Computed values

crystal  symmetry  system  functional  remark  max. atomic spin moment ms [μ_B]
Fe6Co5Ni  -  (10-10) slab, around 10 Å thick, {211} surface in the parent cubic setting, substitutional Ru on the outermost Fe sites  HSE12s  -  3.533
KLi2SbSe4  I-42m, No. 121  Bi substitutional on Se, 1 of 16 replaced  DD-RSH-CAM  -  0.285
CaMnCl4  P2/m, No. 10  -  r2SCAN meta-GGA  -  4.582
Ca2CrNbO6  P21/c, No. 14  (010)-oriented surface, 11.0 Å thick  HSE12  not the ground state  2.576